{"formula": "Ba4 O8 Te1 V2", "sg": "C2/m", "xc": "r²SCAN", "bulk modulus [GPa]": 43}
{"formula": "HP3-silicon(IV) sulfide", "xc": "r²SCAN+rVV10", "bulk modulus [GPa]": 33}
{"formula": "As1 Cd1 P1 Sn1", "sg": "I212121", "xc": "r²SCAN+rVV10", "bulk modulus [GPa]": 62}
{"formula": "Ni2InRhO6", "sg": "R3", "xc": "r²SCAN", "bulk modulus [GPa]": 195}
{"formula": "nickel(II) molybdate", "sg": "P2/c", "xc": "r²SCAN+U+rVV10", "bulk modulus [GPa]": 64}
{"formula": "In3 O7 V1", "sg": "R3m", "xc": "r²SCAN", "bulk modulus [GPa]": 107}
{"formula": "Cd3 Mg1 Te4", "sg": "I-42m", "xc": "r²SCAN", "bulk modulus [GPa]": 40}
{"formula": "Cr1 F7 Sn1", "sg": "C2221", "xc": "r²SCAN", "bulk modulus [GPa]": 59}
{"formula": "Bi4 Pd1 Pt3", "sg": "P-3m1", "xc": "GGA-PBEsol", "bulk modulus [GPa]": 118}
{"formula": "InMo3O6", "sg": "P-1", "xc": "r²SCAN", "bulk modulus [GPa]": 70}
{"formula": "S2 Se1 Zn3", "sg": "Imm2", "xc": "r²SCAN", "bulk modulus [GPa]": 74}
{"formula": "NiPt2Sn6", "sg": "P4bm", "xc": "r²SCAN", "bulk modulus [GPa]": 104}
{"formula": "Be3 Cd1 Te4", "sg": "P-43m", "xc": "r²SCAN", "bulk modulus [GPa]": 53}
{"formula": "Al1 Li1 Nb1 Sc1", "sg": "F-43m", "xc": "r²SCAN", "bulk modulus [GPa]": 88}
{"formula": "Ge1 Li4 Pd2 Sn1", "sg": "R3m", "xc": "r²SCAN+rVV10", "bulk modulus [GPa]": 79}
{"formula": "Ge2 S8 Sc8 Th1", "sg": "Cmcm", "xc": "r²SCAN", "bulk modulus [GPa]": 94}